First-principles data

According to r2SCAN+rVV10, RbDyO$_{2}$(0001) (R$\bar{3}$m) on Bi$_{2}$O$_{2}$Te(101) (I4/mmm) has an ideal work of separation of 0.27 J/m², a shortest distance across the interface of 3.09 Å and an interfacial dipole energy of -1.90 eV.
According to r2SCAN+rVV10, CdS(10$\bar{1}$0) (P6$_{3}$mc) on YNiBi(100) (F$\bar{4}$3m) has an ideal work of separation of 1.18 J/m², a shortest distance across the interface of 2.22 Å and an interfacial dipole energy of 0.52 eV.